Computed values

Formula & Space group & Case & Functional & Result & measured \\
\hline
K3Mn2Pd2F12 & P1 & - & r²SCAN+U & calculated density 3.85 g/cm³; N(EF) 0.035 per eV per atom & - \\
Mg4NiO5 & R-3m & - & r²SCAN+U & calculated density 4.23 g/cm³; decomposition energy (negative if stable) 10 meV/atom & - \\
CsLuO2 & P63/mmc & - & GGA-PBE & calculated density 7.81 g/cm³; decomposition energy (negative if stable) 21 meV/atom; cohesive energy 5.35 eV atom⁻¹ & CsLuO2 (phase not stated): density 7.8 g/cm³ \\
LiAgBi2Se4 & P-3m1 & - & r²SCAN+rVV10 & mean atomic volume 24.4 Å3/atom & - \\
HgZr2O4F2 & C2/m & - & r²SCANh & computed band gap 4.84 eV & - \\
KLuSe2 & Fd-3m & - & r²SCAN & mean atomic volume 27.5 Å3/atom & - \\
EuNiAl4Si2 & P4/mmm & - & r²SCAN & rigidity modulus 62 GPa; modulus of elasticity in tension 153 GPa & - \\
Ti3Co3SiB2 & P-62m & - & r²SCAN & magnetic moment per atom 0.00 μ_B/atom & - \\
tapiolite ferrous tantalate & - & - & r²SCAN+U & calculated density 8.15 g/cm³; decomposition energy (negative if stable) -58 meV/atom & density 8.17 g/cm³ (tapiolite, single crystal, X-ray cell dimensions) \\
Ba2NF & Cccm & - & r²SCAN & mean atomic volume 23.0 Å3/atom & - \\
Sr2FeSnO6 & R-3 & - & r²SCAN+U & magnetic moment per atom 0.40 μ_B/atom & - \\
Fe3Ni & P4/mmm & - & r²SCAN & mean atomic volume 11.6 Å3/atom & - \\
Ag2BaSiSe4 & I-42m & - & r²SCAN & ΔHf -0.93 eV atom⁻¹ & - \\
Na4NiO4 & P42/nmc & - & r²SCAN & ΔHf -1.24 eV atom⁻¹ & - \\
Mn3O2F2 & C2/m & transition: Néel & r²SCAN linear response & θCW (linear response) -869 K & - \\
Y2CdTe4 & Imma & - & r²SCAN+rVV10 & magnetic moment per atom 0.00 μ_B/atom & - \\